Calculated properties

| Crystal | Symmetry | Case | Theory | Remark | a_iso(¹⁷O) [MHz] | A_dip(¹⁷O) (A∥ = A_iso + 2A_dip) [MHz] | CQ(¹⁷O) [MHz] | Quadrupole asymmetry parameter | net spin within the atom's Voronoi cell [electrons] | l = 0 projected spin population in the atom's PAW sphere [electrons] |
|---|---|---|---|---|---|---|---|---|---|---|
| alpha-quartz SiO₂ | P3₂21 | pair made of fluorine substituting for oxygen and interstitial fluorine (F(O)–Fᵢ), charge -1, spin 1/2, about C1 symmetry, nucleus: O with 2 Si at 1.61 to 1.65 Å, 1.65 Å from the atom with the most spin | HSE06 hybrid DFT | this charge is never the stable one | -56.1 | -4.15 | -5.72 | 0.18 | 0.028 | 0.006 |